Simulation summary

monoclinic HfO₂ (P2₁/c), La–H complex (La(Hf)–Hᵢ), charge -1, spin 1/2, about C1 symmetry, nucleus: Hf with 7 O at 2.04 to 2.24 Å, 5.64 Å from the atom with the most spin
functional: PBEsol on HSE06 geometries
remark: this charge is never the stable one
net unpaired spin inside the atomic Voronoi polyhedron: 0.012 electrons

Si, Al–S complex (Al(Si)–S(Si)), charge 0, spin 1/2, about Cs symmetry, nucleus: Si with 4 Si at 2.35 to 2.36 Å, 5.77 Å from the atom with the most spin, mean of 2 alike
functional: PBEsol on HSE06 geometries
net unpaired spin inside the atomic Voronoi polyhedron: 0.015 electrons

4H-SiC (P63mc), Si on C's site next to interstitial H, 4H polytype, charge 0, spin 1/2, on the hexagonal site of C, about Cs symmetry, nucleus: C with 4 Si at 1.87 to 1.89 Å, 3.61 Å from the atom with the most spin
functional: r²SCAN on HSE06 geometries
remark: this charge is never the stable one
net unpaired spin inside the atomic Voronoi polyhedron: 0.044 electrons

α-quartz SiO₂ (P3₂21), Au replacing Si (Au(Si)), charge -2, spin 1/2, about C1 symmetry, nucleus: O with 1 Si at 1.56 Å and 1 Au at 2.22 Å, 2.22 Å from the atom with the most spin
functional: r²SCAN on HSE06 geometries
net unpaired spin inside the atomic Voronoi polyhedron: 0.165 electrons

InP, O replacing P (O(P)), charge 0, spin 1/2, about Td symmetry, nucleus: In with 1 O at 2.31 Å and 3 P at 2.58 to 2.59 Å, 2.31 Å from the atom with the most spin, mean of 4 alike
functional: r²SCAN on HSE06 geometries
net unpaired spin inside the atomic Voronoi polyhedron: 0.083 electrons

alpha-Al₂O₃, C–N complex (C(O)–N(O)), charge +1, spin 1, about C1 symmetry, nucleus: Al with 5 O at 1.86 to 1.99 Å and 1 C at 2.02 Å, 2.02 Å from the atom with the most spin
functional: r²SCAN on HSE06 geometries
remark: the ground state is unsure
net unpaired spin inside the atomic Voronoi polyhedron: 0.073 electrons

zinc-blende SiGe (F4̄3m), B–vacancy complex (B(Si)–V(Si)), an ordered alloy, charge 0, spin 1/2, about Cs symmetry, nucleus: Ge with 4 Si at 2.40 to 2.41 Å, 4.0 Å from the atom with the most spin, mean of 2 alike
functional: DD-PBE0 on HSE06 geometries
net unpaired spin inside the atomic Voronoi polyhedron: 0.033 electrons

beta-Si3N4 (P63/m), interstitial N, charge 0, spin 1/2, about Cs symmetry, nucleus: Si with 4 N at 1.68 to 1.71 Å, 1.68 Å from the atom with the most spin
functional: r²SCAN on HSE06 geometries
net unpaired spin inside the atomic Voronoi polyhedron: 0.023 electrons

monoclinic ZrO₂ (P2₁/c), H–O complex (Hᵢ–Oᵢ), charge 0, spin 1/2, about C1 symmetry, nucleus: Zr with 8 O at 2.10 to 2.40 Å, 2.21 Å from the atom with the most spin
functional: PBEsol on HSE06 geometries
remark: this charge is never the stable one
net unpaired spin inside the atomic Voronoi polyhedron: -0.007 electrons

MgO (Fm-3m), C on O's site, charge +2, spin 1, about C2v symmetry, nucleus: O with 6 Mg at 2.09 to 2.16 Å, 2.78 Å from the atom with the most spin, mean of 4 alike
functional: r²SCAN on HSE06 geometries
remark: this charge is never the stable one
net unpaired spin inside the atomic Voronoi polyhedron: 0.028 electrons

rutile TiO₂ (P4₂/mnm), Cu replacing Ti (Cu(Ti)), charge -1, spin 1, about D2h symmetry, nucleus: Ti with 6 O at 1.90 to 1.99 Å, 2.92 Å from the atom with the most spin, mean of 2 alike
functional: r²SCAN on HSE06 geometries
net unpaired spin inside the atomic Voronoi polyhedron: -0.005 electrons

sinoite (Si₂N₂O), C replacing N (C(N)), charge 0, spin 1/2, about C1 symmetry, nucleus: Si with 1 O at 1.62 Å, 2 N at 1.72 to 1.73 Å and 1 C at 1.81 Å, 1.81 Å from the atom with the most spin
functional: DD-PBE0 on HSE06 geometries
net unpaired spin inside the atomic Voronoi polyhedron: 0.014 electrons